Crystal & Symmetry & Case & Method & Remark & Result \\
\hline
PbZrO3 & Pbam & interstitial Mg & r2SCAN, against HSE06's band edges & - & E_C − E_D 0.53 eV; energy separation between the deepest defect level and the nearest band edge 0.53 eV \\
Pa15WN16 & Im-3m & - & r²SCAN & - & net magnetic moment μ 0.00 μ_B/atom \\
trigonal InMg2Rh3 & P-3m1 & - & r²SCAN & - & bulk modulus B_0 145 GPa \\
PtSeS & P3m1 & - & r2SCAN+D4 & - & bulk modulus B_0 46 GPa \\
tetragonal Au2O8Sr5 & I4/mmm & - & r2SCAN+rVV10 & - & net magnetic moment μ 0.00 μ_B/atom \\
cubic Rh15TiY16 & Fm-3m & - & r²SCAN & the magnetic order is undecided & net magnetic moment μ 0.11 μ_B/atom \\
orthorhombic BiLa7N16O8Ta8 & Fmm2 & no spin & HSE & - & enthalpy of formation -1.90 eV atom⁻¹ \\
hexagonal Ca2Ge7Rh12 & P-6 & - & r²SCAN & - & G-modulus 66 GPa; Young's modulus of elasticity 175 GPa \\